First-principles data

formula	symmetry	case	functional	formation energy [eV]
Al3Cu2Ti	Pm, No. 6	neutral antisite Ti on the Al sublattice (site 1 of 3), vs. pure elements, 24 atoms/cell	DFT-r2SCAN	0.28